Calculated properties

Task: estimate the HSE06 ΔSCF on r2SCAN geometries result for Ga on Si's site next to Te on Si's site in diamond cubic Si [Fd-3m] (charge +1, atom: Te with 3 Si at 2.60 Å and 1 Ga at 2.72 Å, part of the defect) (remark: such values missed their lab check, which had only other elements; one k-point can split like atoms by about 0.3 eV).
Answer: Te 3d binding energy minus that of tellurium substituting for silicon in charge state +2 -0.60 eV